{"formula": "Ti2N2S", "sg": "Cmc21, no. 36", "xc": "r2SCAN", "longest distance from Ti to its first shell of neighbours [Å]": 1.909}
{"formula": "TiAl2", "sg": "Cmmm", "case": "at 6 GPa", "xc": "r2SCAN", "longest distance from Ti to its first shell of neighbours [Å]": 2.939, "change in volume [%]": -4.555}
{"formula": "TiHf2Te6", "sg": "C2/m, no. 12", "case": "biaxial ε_∥ = -2%, (100) plane", "xc": "r2SCAN+D3(BJ)", "longest distance from Ti to its first shell of neighbours [Å]": 2.799, "strain normal to the (100) plane [%]": 1.665}
{"formula": "TiMoGe", "sg": "Pnma", "case": "at 2.5 GPa", "xc": "r2SCAN", "longest distance from Ti to its first shell of neighbours [Å]": 3.039, "change in volume [%]": -1.320}
{"formula": "TiZrHf2O8", "sg": "C2/m, no. 12", "case": "biaxial ε_∥ = +1.5%, (001) plane", "xc": "HSE06", "longest distance from Ti to its first shell of neighbours [Å]": 2.005, "strain normal to the (001) plane [%]": -1.846}
{"formula": "brookite titania", "sg": "Pbca, no. 61", "case": "biaxial ε_∥ = -1.5%, (001) plane", "xc": "r2SCAN", "longest distance from Ti to its first shell of neighbours [Å]": 2.053, "strain normal to the (001) plane [%]": 1.500}
{"formula": "TiSn3SSe7", "sg": "Pm", "case": "-1.6% biaxial strain in the (001) plane", "xc": "r2SCAN+D3(BJ)", "longest distance from Ti to its first shell of neighbours [Å]": 2.655, "strain normal to the (001) plane [%]": 1.714}
{"formula": "ordered Zr0.5Ti0.5Te2", "sg": "P2/m, no. 10", "case": "uniaxial strain ε = +2% along [001]", "xc": "r2SCAN+D3(BJ)", "longest distance from Ti to its first shell of neighbours [Å]": 2.813, "mean transverse strain [%]": -0.419}
{"formula": "CdTiO3", "sg": "Pnma", "case": "+0.8% uniaxial strain along [001]", "xc": "r2SCAN", "longest distance from Ti to its first shell of neighbours [Å]": 1.978, "mean transverse strain [%]": -0.241}
{"formula": "HfTi2N3", "sg": "C2/m", "case": "-1% biaxial strain in the (010) plane", "xc": "r2SCAN", "longest distance from Ti to its first shell of neighbours [Å]": 2.243, "strain normal to the (010) plane [%]": 0.416}
{"formula": "Ga3ZnTi2", "sg": "Cmmm, no. 65", "case": "uniaxial strain ε = -1.5% along [100]", "xc": "r2SCAN", "longest distance from Ti to its first shell of neighbours [Å]": 2.908, "mean transverse strain [%]": 0.423}
{"formula": "MoNbTi2Se8", "sg": "Cm, no. 8", "case": "biaxial ε_∥ = +0.5%, (100) plane", "xc": "rVV10", "longest distance from Ti to its first shell of neighbours [Å]": 2.644, "strain normal to the (100) plane [%]": -0.369}